When NaCeNiSe3 in P21/m is calculated with r²SCAN+rVV10, the calculated VBM–CBM gap is 0.00 eV.
We ran r2SCAN meta-GGA on CrNi₅ in Cmmm, no. 65 and found that its bare conduction-electron plasma energy Ep is 4.08 eV, its minimum Drude plasma frequency over polarization directions is 3.61 eV, its lowest plasmon excitation energy is 11.85 eV, its localized surface plasmon resonance quality factor −ε1/ε2 at 633 nm is 0.44, its percentage of solar radiation absorbed by an opaque slab is 31 % and its visible transmittance T_vis at a film thickness of 10 nm is 17 %.
We ran r²SCAN+U on Ba₅Co₅O₁₄ in C2, no. 5 and found that its G is 54.6 GPa, its modulus of elasticity in tension is 140 GPa, its Poisson's ratio is 0.28, its mass density is 6.06 g/cm³, its bulk modulus (K) is 107 GPa and its universal anisotropic index is 0.34.
When CrP₂O₇ in P2₁/c, no. 14 is calculated with r²SCAN+U, the Cr local moment is 1.75 μB.